DFT results

Crystal; System; Theory; Remark; Mean effective coordination number of Dy; Mean bond length of Dy [Å]; Mean Bader charge of Dy [e]; Shortest distance from Dy to Dy [Å]; Shortest distance from Dy to O vacancy [Å]; Mean change in the bond vectors far from the dopants [Å]
a free-standing (-111) film of 6 cation layers cut from monoclinic (P21/c) Hf0.5Zr0.5O2; Hf and Zr in alternate planes, bare, doped with 2 Dy for Hf and 1 O vacancy per 44 Å² cell, dopants in the middle layers; r²SCAN+rVV10; not checked against measurements; 6.4; 2.257; 2.10; 4.01; 2.14; 0.08
freestanding anatase (I41/amd) TiO₂ (101) slab with 6 cation layers; 2×1 cell, bare, 2 Dy_Ti + 1 V_O per 39 Å² cell, dopants in the second cation layer; r²SCAN+rVV10; not checked against measurements; 5.55; 2.252; 2.15; 3.48; 0.75; 0.04